{"compound": "La1 Mn2 Te8 Th1", "space_group": "P4mm", "method": "r2SCAN+rVV10", "modulus of rigidity (G) [GPa]": 15, "elastic modulus [GPa]": 38}